DFT results

## Ti2Co3Al in Cmmm
SOGGA results
DOS within ~0.2 eV of E$_F$: 0.652 states/eV per atom
spin polarisation in the vicinity of the Fermi level: 35.43 %
max. atomic spin moment m$_s$: 0.750 μB

## barium titanium selenide (BaTiSe$_3$) in No. 194
vdW-DF-cx results
remark: doubtful
DOS within ~0.2 eV of E$_F$: 0.362 states/eV per atom

## IrSnSe$_4$ in No. 10, on the lattice of IrSnS4
r²SCAN+D3(BJ)-ATM results
DOS within ~0.2 eV of E$_F$: 0.308 states/eV per atom

## HfTaV$_2$O$_6$ in No. 146, at 5 GPa
PBEsol results
DOS within ~0.2 eV of E$_F$: 0.366 states/eV per atom
spin polarisation in the vicinity of the Fermi level: 78.68 %
max. atomic spin moment m$_s$: 1.967 μB

## IrCuAl in No. 74
r2SCAN results
DOS within ~0.2 eV of E$_F$: 0.501 states/eV per atom

## ZrTiV3Pt in R3m
r2SCAN results
DOS within ~0.2 eV of E$_F$: 0.817 states/eV per atom

## Hf$_3$PdNi$_2$ in No. 123
LDA results
DOS within ~0.2 eV of E$_F$: 0.992 states/eV per atom

## Sn2GePb in I-42d
r2SCAN results
DOS within ~0.2 eV of E$_F$: 0.077 states/eV per atom

## KLaRu$_2$O$_6$ in No. 123
SCAN results
DOS within ~0.2 eV of E$_F$: 0.188 states/eV per atom
spin polarisation in the vicinity of the Fermi level: -92.43 %
max. atomic spin moment m$_s$: 1.363 μB

## Co$_5$Ga$_4$Al in No. 123, +1.5% uniaxial strain along [110]
LDA results
remark: doubtful: the average over energy may be far from the value at the Fermi level itself, and can even change the other way
DOS within ~0.2 eV of E$_F$: 0.629 states/eV per atom

## CrRuCo$_4$Al$_2$ in No. 166
PBEsol results
DOS within ~0.2 eV of E$_F$: 0.769 states/eV per atom
spin polarisation in the vicinity of the Fermi level: 51.08 %
Hill-averaged shear modulus G$_H$: 91.59 GPa
Young's modulus (Voigt–Reuss–Hill average): 240.5 GPa
second-order elastic constant C$_{11}$: 374.2 GPa
second-order elastic constant C$_{12}$: 146.7 GPa

## CaIr5 in P6/mmm
SCAN results
DOS within ~0.2 eV of E$_F$: 1.403 states/eV per atom